First-principles data

We ran RPBE//r2SCAN+rVV10 on Cl-adsorbed Al(110) (θ = 8.9 Cl/nm², initially adsorbate-free surface) (0.90 nm² cell) (remark: a rebuilt layer, which a real surface needn't reach; r2SCAN+rVV10 missed its lab check on level shifts) and found that its work function is 5.17 eV and its change in surface work function compared with the surface before modification is 1.14 eV.

We ran r2SCAN+rVV10 on bare cubic TaN(100), distorted (1.54 nm² cell) (remark: a structure isn't fully relaxed; the ideal slab's distortion is peculiar to this cell) and found that its work function is 3.34 eV.

When a free-standing [100] NW (diameter 1.19 nm) of nickel monosilicide [Pnma] (48 atoms per repeat, as Ni24Si24) is calculated with RPBE on rescaled r2SCAN geometries (remark: this method missed its lab check on elements' work functions), the work function is 4.61 eV.

We ran rev-vdW-DF2 on one Nb atom on a free-standing pristine NbS2 monolayer with the trigonal prismatic 1H structure (where it lands, in a periodic sheet of 48 atoms) and found that its adatom-side work function is 5.38 eV.

When NO adlayer on Si-terminated Mo3Si(110) (1.35 nm² cell) is calculated with rev-vdW-DF2, the Φ(θ = 8.9 nm⁻²) is 5.69 eV and the mean Bader charge per adsorbate at 8.9 per nm² is -0.83 e.

We ran r2SCAN+rVV10 on initially bare RuAl(110), after adsorbing 16.0 H per nm² (1.00 nm² cell) (remark: r2SCAN+rVV10's magnetism here may be an artefact; this method missed its lab check on level shifts) and found that its work function is 5.01 eV and its change in surface work function compared with the surface before modification is 0.18 eV.

We ran r2SCAN on a free-standing [100] NW (diameter 0.44 nm) of molybdenum [Im-3m] (3 atoms per repeat) (remark: this method missed its lab check on elements' work functions; partly reconstructed from the ideal cut; magnetic here, unlike the bulk, perhaps spuriously) and found that its work function is 3.70 eV.

We ran RPBE on rescaled r2SCAN geometries on a free-standing 0.95 nm diameter [2-1-10] nanowire of MoP [P-6m2] (16 atoms per repeat, as Mo8P8) (remark: this method missed its lab check on elements' work functions) and found that its work function is 4.32 eV.

We ran rev-vdW-DF2 on a layer of Si adatoms on the Si-terminated (111) surface of NiSi2 (1.15 nm² cell) (remark: lies above a mixture of thinner and denser layers in rev-vdW-DF2) and found that its Φ(θ = 5.2 nm⁻²) is 4.81 eV, its mean Bader charge per adsorbate at 5.2 per nm² is 0.08 e, its Φ(θ = 10.4 nm⁻²) is 4.80 eV, its mean Bader charge per adsorbate at 10.4 per nm² is 0.06 e, its Φ(θ = 13.0 nm⁻²) is 4.69 eV and its mean Bader charge per adsorbate at 13.0 per nm² is 0.05 e.

We ran RPBE on rescaled r2SCAN geometries on an unsupported (0001) film with a thickness of 2.99 nm, made of ruthenium [P63/mmc] (14 atomic layers) (remark: this method missed its lab check on elements' work functions) and found that its work function is 4.80 eV.

When an adlayer of Me-amd on Al/Co-terminated CoAl(110) (1.6 nm² cell, Me-amd: N,N'-dimethylacetamidinate) is calculated with rev-vdW-DF2 (remark: the surface itself rearranges; a forced packing, past saturation; the program warned about an electronic state), the Φ(θ = 4.4 nm⁻²) is 2.58 eV and the mean Bader charge per adsorbate at 4.4 per nm² is -0.75 e.

We ran PBEsol on rescaled r2SCAN geometries on an unsupported (110) film with a thickness of 3.04 nm, made of nickel monoaluminide [Pm-3m] (15 atomic layers, with 8.6 N atoms/nm² adsorbed in an ordered layer on the top face) (remark: this method missed its lab check on elements' work functions) and found that its average work function of the top and bottom surfaces is 5.34 eV.

When a pseudomorphic W overlayer on single-layer WS2 (3 monolayers) is calculated with r2SCAN+rVV10, the work function Φ is 4.40 eV, the shortest bond from the contact layer to a substrate S atom is 2.40 Å, the QTAIM (Bader) charge per atom of the first layer is 0.45 e, the absolute Hirshfeld spin moment per atom of the top layer is 0.00 Bohr magnetons and the surface d-band center vs. E_F, top layer is 0.34 eV.

We ran rev-vdW-DF2 on N/Ir(211) adlayer system with atomic N (1.09 nm² cell) and found that its Φ(θ = 0.9 nm⁻²) is 5.69 eV, its mean Bader charge per adsorbate at 0.9 per nm² is -0.68 e, its Φ(θ = 3.7 nm⁻²) is 6.01 eV, its mean Bader charge per adsorbate at 3.7 per nm² is -0.68 e, its Φ(θ = 5.5 nm⁻²) is 6.00 eV and its mean Bader charge per adsorbate at 5.5 per nm² is -0.70 e.

When a free-standing 0.64 nm thick (100) film of Mo2N [I41/amd] (3 atomic layers) is calculated with r2SCAN (remark: this method missed its lab check on elements' work functions), the work function is 3.94 eV.

We ran r2SCAN on an unsupported (111) film with a thickness of 1.83 nm, made of titanium nitride [Fm-3m] (15 atomic layers, both faces Ti-terminated) (remark: this method missed its lab check on elements' work functions; magnetic here, unlike the bulk, perhaps spuriously) and found that its work function is 4.52 eV.

We ran r2SCAN+rVV10 on O-adsorbed W(110) (θ = 21.2 O/nm², initially adsorbate-free surface) (0.85 nm² cell) (remark: a rebuilt layer, which a real surface needn't reach; this coverage is unstable against its neighbours, or a lower structure was missed; this method missed its lab check on level shifts) and found that its work function is 6.16 eV and its change in surface work function compared with the surface before modification is 1.22 eV.

When one Ir atom on free-standing monolayer 1T-TiS2 with one S vacancy in the upper face (where it lands from above, in a periodic sheet of 47 atoms) is calculated with r2SCAN+rVV10, the adatom-side work function is 5.58 eV.

We ran r2SCAN on an unsupported (110) film with a thickness of 1.84 nm, made of copper dialuminide [I4/mcm] (17 atomic layers, both faces Al-terminated and cut 1.35 Å above the next Al layer, with 4.9 O atoms/nm² adsorbed in an ordered layer on the top face) (remark: this method missed its lab check on elements' work functions) and found that its average work function of the top and bottom surfaces is 4.41 eV.

When coherently strained Ag on Pt(100) (2 monolayers) is calculated with r2SCAN+rVV10, the work function Φ is 4.33 eV, the shortest bond from the contact layer to a substrate Pt atom is 2.86 Å, the QTAIM (Bader) charge per atom of the first layer is 0.15 e, the absolute Hirshfeld spin moment per atom of the top layer is 0.00 Bohr magnetons and the surface d-band center vs. E_F, top layer is -4.40 eV.

When CH3C adlayer on Si-terminated Mo5Si3(110) (1.01 nm² cell) is calculated with rev-vdW-DF2, the Φ(θ = 6.0 nm⁻²) is 3.93 eV, the mean Bader charge per adsorbate at 6.0 per nm² is -1.32 e, the Φ(θ = 7.0 nm⁻²) is 3.86 eV, the mean Bader charge per adsorbate at 7.0 per nm² is -1.37 e, the Φ(θ = 8.0 nm⁻²) is 3.80 eV and the mean Bader charge per adsorbate at 8.0 per nm² is -1.40 e.

We ran r2SCAN+rVV10 on pseudomorphic Rh on Ir(110) (1 monolayer) and found that its work function Φ is 4.57 eV, its shortest bond from the contact layer to a substrate Ir atom is 2.58 Å, its QTAIM (Bader) charge per atom of the first layer is 0.04 e, its absolute Hirshfeld spin moment per atom of the top layer is 0.15 Bohr magnetons and its surface d-band center vs. E_F, top layer is -1.89 eV.

We ran rev-vdW-DF2 on one Sb atom on a free-standing pristine TaS2 monolayer with the trigonal prismatic 1H structure (where it lands, in a periodic sheet of 48 atoms) and found that its adatom-side work function is 5.31 eV.

We ran rev-vdW-DF2 on C/Rh(211) adlayer system with atomic C (1.07 nm² cell) (remark: the surface itself rearranges) and found that its Φ(θ = 5.6 nm⁻²) is 5.21 eV, its mean Bader charge per adsorbate at 5.6 per nm² is -0.47 e, its Φ(θ = 7.5 nm⁻²) is 5.25 eV, its mean Bader charge per adsorbate at 7.5 per nm² is -0.47 e, its Φ(θ = 9.4 nm⁻²) is 5.34 eV and its mean Bader charge per adsorbate at 9.4 per nm² is -0.51 e.